Simulation summary

gas-phase dissociative electron attachment e⁻ + GeMe2(NH2) → GeMe(NH2) + CH3⁻ | r2SCAN-D4//ωB97X-D3(BJ) (remark: not checked against measurements) | minimum energy thermochemically required for the reaction at 0 K 1.59 eV
unimolecular decomposition of TaHCl$_3$(g) to TaHCl$_2$(g) and Cl(g) | r2SCAN-D4//ωB97X-D3(BJ) (remark: not checked against measurements) | bond dissociation energy at 0 K 4.68 eV
decomposition of adsorbed SiH$_2$CH$_3$ to adsorbed CH$_3$ and adsorbed SiH$_2$ on the Cu(111) surface | RPBE//rev-vdW-DF2 (remark: not checked against measurements) | energy of reaction with all species adsorbed separately 1.17 eV
amorphous InGaZnO4, O atom (bonded to 1 In and 2 Ga; 3.02 Å from the defect) at an O vacancy (charge +2; the missing O was bonded to 2 In and 1 Ga; nearest metals In at 2.3 Å, In at 2.5 Å, Ga at 3.0 Å, In at 3.2 Å and Ga at 3.4 Å) | r²SCAN (remark: not checked against measurements; a learned potential made the glass; without the cell's charged background, about 0.2 eV higher per unit of positive charge; with the core hole its sign may differ) | O 1s binding energy shift without final-state effects, relative to the O average in the defect-free film 0.61 eV | initial-state contribution to the O 1s binding energy shift, referenced to the same atom with no defect present 0.12 eV
substitution step from [VO$_2$(OH)$_2$]⁻ to [VO$_2$(C$_2$H$_4$NO$_2$)(OH)]⁻ in water (C$_2$H$_5$NO$_2$ consumed, H$_2$O released), ligand, in any protonation state: glycinate | r2SCAN-D4/SMD//B3LYP-D4 with no outer waters (remark: not checked against measurements, and ωB97M-V/SMD's mean absolute error on binding constants is 8.1 log units) | log_10 K (25 °C) 0.1
hydroxylated monoclinic HfO2(-111), with 2.3 terminal OH and 2.3 bridging OH per nm², after adsorbing 0.8 HCl per nm², 1.31 nm² cell | r2SCAN+rVV10 | pre-modification mean Bader charge of surface Hf that becomes bonded to 1 added Cl 2.72 e | mean net atomic charge (Bader) after modification, surface Hf with 1 added Cl neighbours 2.72 e | mean Hf–O back-bond length before modification, for back bonds that stay intact, surface Hf bonded to 1 of the added Cl 2.113 Å | average length of the unbroken Hf–O back bonds after surface modification, for surface Hf atoms with 1 added Cl attached 2.168 Å
zirconium trialuminide (I4/mmm, No. 139), Zr randomly substituted for Al, D023 structure, 2.9 per 100 lattice sites, or 4% of the Al sites, atoms at rest, averaged over directions | PBEsol + Kubo-Greenwood (remark: not checked against measurements) | residual electrical resistivity 98.2 μΩ cm | residual electrical resistivity normalized by defect concentration 34 μΩ cm per % of sites
gas-phase reaction PH2(NiPr2) → PH2 + NiPr2 | CCSD(T)//PBE0-D3(BJ) (remark: not checked against measurements) | BDE at 298 K 264.9 kJ mol⁻¹